crystal & space group & method & net magnetic moment [μB/atom] \\
\hline
Zn$_2$AuAlSe$_4$ & I$\bar{4}$, tetragonal & r2SCAN meta-GGA & 0.0 \\